PBEsol predicts that the Pb_{Sb} defect in BaAgSbSe3 in No. 11 (1 in 4) has a substitution energy E_sub of -0.1 eV.
optB88-vdW predicts that As substituting for P in AlPO4 in Cmcm (1 in 8) (remark: doubtful: it includes the strain energy of another functional's geometry) has a substitution energy E_sub of 4.5 eV.
r2SCAN gives the Pd_{Pt} defect in TaPt in No. 129 (1 in 16) a substitution energy E_sub of 0.5 eV.
r2SCAN gives the Al_{Zn} defect (site 1 of 2) in Mg2Zn3O5 in No. 8 (1 in 9) a substitution energy E_sub of -2.4 eV.
LDA predicts that Pd substituting for Sb (site 2 of 2) in hexagonal GeSb4Te7 in P-3m1 (1 in 16) (remark: doubtful: it includes the strain energy of another functional's geometry) has a substitution energy E_sub of 0.2 eV.
PBEsol gives the O_{N} defect in Ti2N in No. 164 (1 in 9) a substitution energy E_sub of -1.6 eV.
SevenNet-0 (machine-learned potential) predicts that Ir substituting for Co in CoSi4 in P3121 (1 in 6) has a substitution energy E_sub of -0.5 eV.
r2SCAN predicts that In substituting for Mo (site 1 of 2) in gamma'-MoC in P63/mmc (1 in 16) has a substitution energy E_sub of 5.4 eV.